Task: estimate the RPBE on rescaled r2SCAN geometries result for the V_Mo–H complex in AlMo3 (Pm-3n, No. 223) (H next to 3 Mo and 1 Al, including the vacancy's formation, H taken from H2 gas, removed Mo referred to the pure element) (remark: not checked against measurements).
Answer: heat of solution without zero-point correction 2.83 eV and energy of solution corrected for zero-point vibrations using r2SCAN frequencies 2.89 eV

Task: estimate the r2SCAN ΔSCF on HSE06 geometries result for a Si atom (bonded to 2 O at 1.64 to 1.65 Å and 2 Si at 2.39 to 2.41 Å; 1.6 Å from the defect's centre; 1.4 Å into the Si from the interface) at a regular Si-Si bond with added H (charge -1; 1.6 Å into the Si from the interface) in a stack of SiO2 on Si(001) (model 2) (remark: atoms' shifts narrowly missed their lab check; one small model of the interface; the frozen core made Si's shifts 12% too large in test molecules).
Answer: Si 2p core-level shift (CLS) referenced to the same atom in the defect-free cell -1.03 eV